Crystal & Symmetry & System & Functional & Near-Fermi-level density of states (DOS, window half-width ≈ 0.2 eV) [states/eV per atom] & E_strain [meV atom⁻¹] & Uniaxial stress σ (positive in tension) [GPa] \\
\hline
Si₄CGe₃ & Amm2 & +3% axial strain along [100] at fixed cross-section & GFN1-xTB (tight binding) & 0.150 & 5.834 & 3.405 \\